First-principles data

At the r2SCAN+rVV10 level, the etch step PF3(g) → F (on 1 Ga) + PF2 (on 1 As) (PF3 breaking its P-F bond) on bare GaAs(110) (1.35 nm² cell) (remark: charges from the smooth valence density) shows an AIM atomic charge of the reacting Ga at the TS geometry of 1.01 e, an AIM atomic charge of the reacting As at the TS geometry of -0.60 e, an AIM atomic charge of the reacting P at the TS geometry of 1.78 e and an AIM atomic charge of the reacting F at the TS geometry of -0.74 e.